DFT results

With rev-vdW-DF2, we obtain for honeycomb sodium iridate an E_f of -1.32 eV atom⁻¹.
With revPBE+D3, we obtain for diiron arsenide (space group P4/nmm) an E_f of -0.15 eV atom⁻¹.
With BLYP, we obtain for Er₂Ba₃P₄S₁₆ (space group Pbcn) an E_f of -1.19 eV atom⁻¹.
With GGA-PBEsol, we obtain for indium sesquitelluride (space group Imm2) an E_f of -0.25 eV atom⁻¹. In experiments on In2Te3 (F-43m), the formation enthalpy is -191.6 kJ/mol (298.15 K).